compound & space group & case & method & remark & result \\
\hline
AgBC$_{4}$N$_{4}$ & P-43m & - & HSE06 & - & calculated bandgap 6.1 eV \\
C$_{12}$H$_{14}$N$_{4}$O$_{2}$ & P2$_{1}$/c & - & HSE06+D3 & doubtful & directional harmonic mean hole mass ⟨1/m$_{h}$*⟩⁻¹ 6.381 m_e \\
CsAuSe$_{2}$ & P4/mbm & at 2 GPa & TASK & - & calculated lowest direct bandgap 1.781 eV \\
NbMoMgC & P-3m1 & - & MS0 & - & DOS within ~0.2 eV of E$_{F}$ 0.598 states/eV per atom \\
ZrSiO$_{4}$ & Cmmm & - & AM05 & - & conduction-band effective mass 0.56 m_e \\
Al$_{2}$Ti$_{2}$O$_{7}$ & C2/m & - & HSE06 & - & calculated lowest direct bandgap 4.854 eV \\
Li$_{4}$Bi$_{2}$Al$_{2}$Se$_{3}$S$_{5}$ & P1 & - & r²SCAN & - & calculated bandgap 1.6 eV \\
Ti4CoHg3 & P4/mmm & - & HSE06 & - & DOS within ~0.2 eV of E$_{F}$ 0.362 states/eV per atom; electron spin polarization in an energy window around E$_{F}$ 37.86 %; maximum atom-resolved spin moment 1.852 Bohr magnetons \\
COTe & R3m & - & HSE06+D3 & - & calculated lowest direct bandgap 4.149 eV; directional harmonic mean hole mass ⟨1/m$_{h}$*⟩⁻¹ 1.732 m_e \\
Ru$_{5}$Cu$_{2}$Ni & R-3m & - & MACE-MPA-0 (machine-learned potential) & without LO-TO splitting & highest-frequency Γ mode without LO–TO splitting 227 cm-1 \\
Ge$_{3}$Sn$_{8}$C & P3m1 & -1.5% biaxial strain in the (0001) plane & rMS-RPBEl & - & DOS within ~0.4 eV of E$_{F}$ 0.173 states/eV per atom \\
O3-NaCoO$_{2}$ & R-3m & +1% uniaxial strain along [1-100] & HSE03 & - & calculated lowest direct bandgap 3.917 eV \\
SnGe$_{4}$S$_{3}$Te$_{2}$ & R3m & +0.8% biaxial strain in the (0001) plane & HSE06 & - & calculated lowest direct bandgap 0.893 eV \\
TlAlPo$_{2}$ & I4/mcm & - & HSE06+BSE & - & median optical transition energy 3.008 eV \\
W$_{2}$Ru$_{5}$Ni & Amm2 & - & HSE06 & - & calculated bandgap 0.0 eV \\
Mg7Pb & P-6m2 & - & MACE-MPA-0 (machine-learned potential) & - & Voigt–Reuss–Hill shear modulus 14.79 GPa; Hill Young's modulus E$_{H}$ 39.11 GPa; c$_{11}$ 54.47 GPa; c$_{12}$ 26.75 GPa; c$_{13}$ 26.23 GPa; c$_{33}$ 62.91 GPa \\
C3H5N3O8 & Cmc21 & at 4 GPa & r²SCAN+D4 & doubtful & directional harmonic mean hole mass ⟨1/m$_{h}$*⟩⁻¹ 4.301 m_e \\
ReFe2Si & Fm-3m & - & OFR2 & - & E$_{form}$ 0.0 eV per atom \\
Ti2C & P-3m1 & - & SCAN & - & volume 13 Å³ per atom \\
Zr$_{2}$W$_{3}$Ni & C2 & at 8 GPa & r²SCAN & - & volume 17 Å³ per atom \\
CrV$_{2}$MoO$_{6}$ & R3 & -2.4% biaxial strain in the (0001) plane & PBEsol & - & relative change in the (0001) interplanar spacing 2.219 % \\
C$_{8}$H$_{28}$F$_{6}$N$_{2}$O$_{4}$V$_{2}$ & P-1 & at 0.5 GPa & r²SCAN+D3(BJ) & - & maximum atom-resolved spin moment 0.792 Bohr magnetons \\
Y$_{2}$Ni$_{3}$MnGe$_{4}$ & P-4m2 & -2.4% biaxial strain in the (001) plane, other dimensions held & r²SCAN & - & average nearest-neighbor distance 2.482 Å; shortest Y nearest-neighbour distance 3.010 Å; longest Y–X distance (X = first-shell neighbor) 3.244 Å \\
InAlB$_{2}$P$_{4}$ & P3m1 & -4.5% biaxial strain in the (0001) plane & PBEsol & - & volume 16 Å³ per atom \\